Task: estimate the HSE result for In$_4$Zn$_2$HgSe$_9$ (P1).
Answer: calculated electronic band gap 1.64 eV

Task: estimate the HSE result for Y$_3$CaRb$_3$Te$_7$ (R3m).
Answer: calculated electronic band gap 1.18 eV

Q: What does HSE give for Li$_2$PO$_3$F (Pnma)?
A: The calculated electronic band gap is 7.21 eV.

Q: What does r²SCAN give for BaV3NS4 (C2/m)?
A: The calculated electronic band gap is 0.00 eV.